DFT results

Cd2Mg2KAs3 (space group R-3m) by r2SCAN+rVV10 shifted to the HSE06 gap -> RI (long-wavelength limit) 3.03, high-frequency relative permittivity 9.19, real refractive index (589 nm) 3.31, long-wavelength birefringence 0.292, Δn at 589 nm 0.063, optical absorption edge at 1 μm⁻¹ (direct transitions only) 0.92 eV
ZrSbP3O12 (space group R3c) by r2SCAN shifted to the HSE06 gap -> RI (long-wavelength limit) 1.63, high-frequency relative permittivity 2.67, real refractive index (589 nm) 1.65, long-wavelength birefringence 0.009, Δn at 589 nm 0.010, νd 50
HgAsP (space group P1) by r2SCAN shifted to the HSE06 gap -> RI (long-wavelength limit) 4.29, high-frequency relative permittivity 18.4, real refractive index (589 nm) 4.47, long-wavelength birefringence 0.363, Δn at 589 nm 1.034, optical absorption edge at 1 μm⁻¹ (direct transitions only) 0.79 eV
NiTi4O20P4 (space group P2_1/c) by r2SCAN+U shifted to the HSE06 gap -> RI (long-wavelength limit) 1.92, high-frequency relative permittivity 3.67, real refractive index (589 nm) 1.99, long-wavelength birefringence 0.113, Δn at 589 nm 0.125, optical absorption edge at 1 μm⁻¹ (direct transitions only) 2.62 eV
Y6TeO12 (space group R-3) by r2SCAN shifted to the HSE06 gap -> RI (long-wavelength limit) 1.91, high-frequency relative permittivity 3.65, real refractive index (589 nm) 1.94, long-wavelength birefringence 0.025, Δn at 589 nm 0.026, νd 46
FeCa2SbO6 (space group I4/m) by r2SCAN+U shifted to the HSE06 gap -> RI (long-wavelength limit) 2.00, high-frequency relative permittivity 4.00, real refractive index (589 nm) 2.06, long-wavelength birefringence 0.030, Δn at 589 nm 0.031, νd 24
AgYCl4 (space group P2/m) by r2SCAN+rVV10 shifted to the HSE06 gap -> RI (long-wavelength limit) 1.81, high-frequency relative permittivity 3.29, real refractive index (589 nm) 1.85, long-wavelength birefringence 0.062, Δn at 589 nm 0.070, νd 37
emplectite (CuBiS2) by r2SCAN+rVV10 shifted to the HSE06 gap -> RI (long-wavelength limit) 3.42, high-frequency relative permittivity 11.7, real refractive index (589 nm) 4.55, long-wavelength birefringence 0.073, Δn at 589 nm 0.734, optical absorption edge at 1 μm⁻¹ (direct transitions only) 1.68 eV
CuK2Br3 (space group Pnma) by r2SCAN+rVV10 shifted to the HSE06 gap -> RI (long-wavelength limit) 1.75, high-frequency relative permittivity 3.08, real refractive index (589 nm) 1.79, long-wavelength birefringence 0.028, Δn at 589 nm 0.038, νd 30
Al2SrS4 (space group Cccm) by r2SCAN shifted to the HSE06 gap -> RI (long-wavelength limit) 2.07, high-frequency relative permittivity 4.31, real refractive index (589 nm) 2.13, long-wavelength birefringence 0.060, Δn at 589 nm 0.066, νd 27
InNa3Sb2 (space group P2_1/c) by r2SCAN+rVV10 shifted to the HSE06 gap -> RI (long-wavelength limit) 3.34, high-frequency relative permittivity 11.2, real refractive index (589 nm) 3.78, long-wavelength birefringence 0.107, Δn at 589 nm 0.276, optical absorption edge at 1 μm⁻¹ (direct transitions only) 1.12 eV
Rb3FrI4 (space group Cmmm) by r2SCAN+rVV10 shifted to the HSE06 gap -> RI (long-wavelength limit) 1.70, high-frequency relative permittivity 2.91, real refractive index (589 nm) 1.74, long-wavelength birefringence 0.002, Δn at 589 nm 0.002, νd 27
YCs3F6 (space group P2_1/c) by r2SCAN shifted to the HSE06 gap -> RI (long-wavelength limit) 1.47, high-frequency relative permittivity 2.17, real refractive index (589 nm) 1.48, long-wavelength birefringence 0.002, Δn at 589 nm 0.003, νd 83
Sr6Sb3P (space group P2_1/c) by r2SCAN+rVV10 shifted to the HSE06 gap -> RI (long-wavelength limit) 2.78, high-frequency relative permittivity 7.70, real refractive index (589 nm) 3.67, long-wavelength birefringence 0.067, Δn at 589 nm 0.324, optical absorption edge at 1 μm⁻¹ (direct transitions only) 1.60 eV
Hf2EuSrO6 (space group Cmmm) by r2SCAN shifted to the HSE06 gap -> RI (long-wavelength limit) 2.01, high-frequency relative permittivity 4.03, real refractive index (589 nm) 2.09, long-wavelength birefringence 0.013, Δn at 589 nm 0.014, optical absorption edge at 1 μm⁻¹ (direct transitions only) 2.41 eV
PuKGeS3 (space group P2_1/m) by r2SCAN+rVV10 shifted to the HSE06 gap -> RI (long-wavelength limit) 2.51, high-frequency relative permittivity 6.29, real refractive index (589 nm) 2.73, long-wavelength birefringence 0.556, Δn at 589 nm 0.822, optical absorption edge at 1 μm⁻¹ (direct transitions only) 1.59 eV
Cd2MgSe2S (space group Cmc2_1) by r2SCAN+rVV10 shifted to the HSE06 gap -> RI (long-wavelength limit) 2.28, high-frequency relative permittivity 5.20, real refractive index (589 nm) 2.44, long-wavelength birefringence 0.007, Δn at 589 nm 0.007, optical absorption edge at 1 μm⁻¹ (direct transitions only) 2.51 eV
BiCmV2O8 (space group I-4m2) by r2SCAN shifted to the HSE06 gap -> RI (long-wavelength limit) 2.14, high-frequency relative permittivity 4.57, real refractive index (589 nm) 2.20, long-wavelength birefringence 0.180, Δn at 589 nm 0.197, νd 26
PdTl2Br3F (space group Amm2) by r2SCAN+rVV10 shifted to the HSE06 gap -> RI (long-wavelength limit) 2.17, high-frequency relative permittivity 4.69, real refractive index (589 nm) 2.29, long-wavelength birefringence 0.262, Δn at 589 nm 0.349, optical absorption edge at 1 μm⁻¹ (direct transitions only) 2.55 eV
C4H6N4O4 (space group P-1) by r2SCAN+rVV10 shifted to the HSE06 gap -> RI (long-wavelength limit) 1.78, high-frequency relative permittivity 3.16, real refractive index (589 nm) 1.83, long-wavelength birefringence 0.558, Δn at 589 nm 0.638, νd 19
SnTlRbS3 (space group Cmcm) by r2SCAN+rVV10 shifted to the HSE06 gap -> RI (long-wavelength limit) 2.37, high-frequency relative permittivity 5.61, real refractive index (589 nm) 2.59, long-wavelength birefringence 0.052, Δn at 589 nm 0.058, optical absorption edge at 1 μm⁻¹ (direct transitions only) 2.48 eV
BaNpTiO6 (space group P-31c) by r2SCAN shifted to the HSE06 gap -> RI (long-wavelength limit) 2.02, high-frequency relative permittivity 4.09, real refractive index (589 nm) 2.08, long-wavelength birefringence 0.182, Δn at 589 nm 0.207, νd 25
ReK2Br6 (space group C2/m) by r2SCAN+rVV10 shifted to the HSE06 gap -> RI (long-wavelength limit) 1.99, high-frequency relative permittivity 3.95, real refractive index (589 nm) 2.09, long-wavelength birefringence 0.013, Δn at 589 nm 0.027, νd 11
PaCs3Cl7 (space group Cm) by r2SCAN+rVV10 shifted to the HSE06 gap -> RI (long-wavelength limit) 1.61, high-frequency relative permittivity 2.59, real refractive index (589 nm) 1.63, long-wavelength birefringence 0.015, Δn at 589 nm 0.017, νd 48
CaCrB3O7 (space group Cmme) by r2SCAN+U shifted to the HSE06 gap -> RI (long-wavelength limit) 1.81, high-frequency relative permittivity 3.27, real refractive index (589 nm) 1.83, long-wavelength birefringence 0.099, Δn at 589 nm 0.108, νd 55
K2BaCeS4 (space group Imma) by r2SCAN+rVV10 shifted to the HSE06 gap -> RI (long-wavelength limit) 2.20, high-frequency relative permittivity 4.83, real refractive index (589 nm) 2.51, long-wavelength birefringence 0.176, Δn at 589 nm 0.331, optical absorption edge at 1 μm⁻¹ (direct transitions only) 2.20 eV
Rb2CdThSe4 (space group P2/m) by r2SCAN+rVV10 shifted to the HSE06 gap -> RI (long-wavelength limit) 2.36, high-frequency relative permittivity 5.55, real refractive index (589 nm) 2.54, long-wavelength birefringence 0.151, Δn at 589 nm 0.220, optical absorption edge at 1 μm⁻¹ (direct transitions only) 2.76 eV
TlHgKTe (space group F-43m) by r2SCAN+rVV10 shifted to the HSE06 gap -> RI (long-wavelength limit) 3.28, high-frequency relative permittivity 10.8, real refractive index (589 nm) 4.55, optical absorption edge at 1 μm⁻¹ (direct transitions only) 1.65 eV, calculated absorption onset energy minus bandgap 0.00 eV, optical absorption edge at 10 μm⁻¹ (direct transitions only) 1.85 eV
ScBaLiTe3 (space group Cmcm) by r2SCAN+rVV10 shifted to the HSE06 gap -> RI (long-wavelength limit) 2.80, high-frequency relative permittivity 7.81, real refractive index (589 nm) 3.32, long-wavelength birefringence 0.135, Δn at 589 nm 0.287, optical absorption edge at 1 μm⁻¹ (direct transitions only) 1.82 eV
NbLuRa2O6 (space group Fm-3m) by r2SCAN shifted to the HSE06 gap -> RI (long-wavelength limit) 2.10, high-frequency relative permittivity 4.39, real refractive index (589 nm) 2.15, νd 30, optical absorption edge at 1 μm⁻¹ (direct transitions only) 4.54 eV, calculated absorption onset energy minus bandgap 0.02 eV
Mn7F18 (space group P-1) by r2SCAN+U shifted to the HSE06 gap -> RI (long-wavelength limit) 2.09, high-frequency relative permittivity 4.36, real refractive index (589 nm) 1.74, long-wavelength birefringence 1.066, Δn at 589 nm 0.655, optical absorption edge at 1 μm⁻¹ (direct transitions only) 0.74 eV
C8H34Co4N4O18P6 (space group P-1) by r2SCAN+rVV10 shifted to the HSE06 gap -> RI (long-wavelength limit) 1.54, high-frequency relative permittivity 2.38, real refractive index (589 nm) 1.55, long-wavelength birefringence 0.010, Δn at 589 nm 0.010, νd 77